* sapphire (aluminium oxide), Cl<sub>O</sub>–Ca<sub>Al</sub> pair, charge +1, spin 1/2, about C1 symmetry, nucleus: Al with 6 O at 1.78 to 2.22 Å, 2.22 Å from the atom with the most spin: DD-PBE0 on HSE06 geometries aluminum-27 nuclear quadrupole coupling eQV_zz/h -7.67 MHz, net unpaired spin inside the atomic Voronoi polyhedron -0.008 electrons
* wurtzite AlN (space group P63mc), Zr on Al's site next to a vacancy of Al, charge +1, spin 3/2, about Cs symmetry, nucleus: Al with 4 N at 1.87 to 1.88 Å, 1.88 Å from the atom with the most spin, mean of 2 alike: r2SCAN on HSE06 geometries (remark: the ground state is unsure) aluminum-27 nuclear quadrupole coupling eQV_zz/h 2.71 MHz, net unpaired spin inside the atomic Voronoi polyhedron -0.002 electrons